Simulation summary

vdW-DF-cx predicts that TiMn<sub>2</sub>Pt [P4/mmm, tetragonal] (90-degree spiral spin configuration) has a largest on-site spin moment of 2.068 μ_B and a relative total energy (ferromagnetic start = 0) of 4.148 meV per Mn atom. rVV10 gives C<sub>30</sub>H<sub>16</sub>N<sub>9</sub> [P-1, triclinic] a largest on-site spin moment of 0.055 μ_B. LDA gives Ca2MnO3 [Immm] a largest on-site spin moment of 4.061 μ_B. HSE06 gives RbReO<sub>3</sub>Cl [P2<sub>1</sub>/m, monoclinic] (remark: doubtful: the result may have an error that comes from the set-up or the analysis) a largest on-site spin moment of 0.365 μ_B. B3LYP gives C<sub>10</sub>H<sub>10</sub>FeN<sub>4</sub>O<sub>10</sub> [P-1, triclinic] (pressure: 4.5 GPa) a largest on-site spin moment of 3.566 μ_B. HSE06 gives UGa [P-6m2, hexagonal] (remark: doubtful) a largest on-site spin moment of 1.809 μ_B and an energy per atom referenced to the Cmmm structure of -116.4 meV per atom. r²SCAN+D3(BJ) predicts that oxygen (O) [P4<sub>2</sub>/mnm, tetragonal] has a largest on-site spin moment of 0.832 μ_B. HSE06 predicts that MnZnGa<sub>4</sub>O<sub>8</sub> [F-43m, cubic] has a largest on-site spin moment of 4.525 μ_B. PBEsol predicts that EuCuSF [P4/nmm, tetragonal] (uniaxial strain ε = +1% along [001]) has a largest on-site spin moment of 6.615 μ_B, a strain energy E<sub>s</sub> of 0.292 meV per atom and a σ (uniaxial, tension positive) of 0.785 GPa. PBEsol+SOC gives LiY<sub>2</sub>RuO<sub>6</sub> [C2/m, monoclinic] (pressure: 20 GPa) a largest on-site spin moment of 1.836 μ_B and a maximum absolute local orbital moment of 0.026 μ_B. LDA predicts that MgCr5O8 [F-43m] has a largest on-site spin moment of 3.398 μ_B. r2SCAN predicts that RbCuMnTe2 [I-4m2] (+2.4% uniaxial strain along [001], other dimensions held) has a largest on-site spin moment of 4.320 μ_B, a strain energy E<sub>s</sub> of 1.750 meV per atom and a σ (uniaxial, tension positive) of 0.860 GPa. As measured, MnGeO3 (orthorhombic, Pbca) has an ordered moment of 4.27 μB (for Mn, 1.1 K, Mn II site). HLE17 gives manganese metagermanate (MnGeO<sub>3</sub>) [Cmcm, orthorhombic] (remark: not the ground state) a largest on-site spin moment of 4.635 μ_B. r2SCAN predicts that Fe2P2O7 [C2/m] (+1% uniaxial strain along [010], other dimensions held) has a largest on-site spin moment of 3.695 μ_B. DD-RSH-CAM predicts that RuCuC5N6O [I4mm] has a largest on-site spin moment of 0.880 μ_B and a median optical excitation energy of 12.51 eV. mBEEF gives MnC18N5H16O4 [P-1] a largest on-site spin moment of 3.668 μ_B. PBEsol+SOC predicts that Ba<sub>2</sub>UCrO<sub>6</sub> [Fm-3m, cubic] has a largest on-site spin moment of 2.625 μ_B and a maximum absolute local orbital moment of 0.739 μ_B. HSE06 gives Cs<sub>2</sub>CuMnI<sub>5</sub>Cl [Fmm2, orthorhombic] (↑↑↓ spin order) a largest on-site spin moment of 4.200 μ_B and a relative total energy (ferromagnetic start = 0) of 4.266 meV per Mn atom. Hartree-Fock gives perovskite ScVO<sub>3</sub> (uniaxial strain ε = -0.5% along [010]) a largest on-site spin moment of 1.712 μ_B. HSE06 predicts that cobalt metastannate (CoSnO<sub>3</sub>) [R-3, rhombohedral] (uniaxial strain ε = -3% along [0001]) has a largest on-site spin moment of 2.731 μ_B, a strain energy E<sub>s</sub> of 6.334 meV per atom and a σ (uniaxial, tension positive) of -5.631 GPa. PBEsol+SOC predicts that gadolinium gallium garnet (GGG) has a largest on-site spin moment of 6.743 μ_B and a maximum absolute local orbital moment of 0.016 μ_B. r²SCANh gives CuSiF6 [P-31c] a largest on-site spin moment of 0.866 μ_B. HSE06+D3(BJ) predicts that TiVPtS<sub>6</sub> [Cm, monoclinic] (under biaxial strain of -2% in the (010) plane) has a largest on-site spin moment of 1.170 μ_B. HSE06 gives PtCoGeSi [P4mm, tetragonal] (in the unit cell of PtTiGeSi) a largest on-site spin moment of 1.607 μ_B, a ν<sub>H</sub> of 0.328, a longitudinal sound velocity v<sub>l</sub> (polycrystalline) of 3.491 km/s, a v<sub>t</sub> (polycrystal) of 1.765 km/s and a Θ<sub>D</sub> (elastic) of 237.9 K. r2SCAN gives Ru2Ir9Co [P4/mmm] (remark: doubtful) a largest on-site spin moment of 2.067 μ_B. LDA+U predicts that BaMnCO<sub>3</sub>F<sub>2</sub> [P6<sub>3</sub>/m, hexagonal] (antiferromagnetic order between adjacent (0001) planes) has a largest on-site spin moment of 4.502 μ_B. r²SCAN+rVV10 predicts that Ba<sub>3</sub>FeTa<sub>2</sub>O<sub>9</sub> [P-3m1, trigonal] (under biaxial strain of +3% in the (0001) plane) (remark: doubtful: the cells may be in different spin or electronic states, so their differences needn't come from the stated change) has a largest on-site spin moment of 3.635 μ_B, a strain energy E<sub>s</sub> of 12.05 meV per atom and a mean biaxial stress (tension positive) of 7.284 GPa. HSE06 predicts that Mo<sub>2</sub>FeGaN [P4/mmm, tetragonal] (remark: doubtful) has a largest on-site spin moment of 2.693 μ_B. DD-r²SCANH predicts that ZnNi<sub>2</sub>Br<sub>6</sub> [P-31m, trigonal] has a largest on-site spin moment of 1.625 μ_B. vdW-DF gives CrMn<sub>2</sub>I<sub>6</sub> [C2/m, monoclinic] (under biaxial strain of +0.5% in the (001) plane) a largest on-site spin moment of 4.494 μ_B. Experiment gives MnF3 (monoclinic, C2/c) an ordered moment of 4 μB (for Mn, neutron diffraction). PBEsol predicts that manganic fluoride (MnF<sub>3</sub>) [C2/c, monoclinic] (90-degree spiral spin configuration) has a largest on-site spin moment of 3.589 μ_B and a relative total energy (ferromagnetic start = 0) of 98.15 meV per Mn atom. In the lab, unstrained KMnCl3 (α, Pnma) shows an ordered moment of 4.6 μB (for Mn). SCAN+rVV10 predicts that cubic potassium manganese trichloride (under biaxial strain of -3% in the (111) plane) has a largest on-site spin moment of 4.448 μ_B.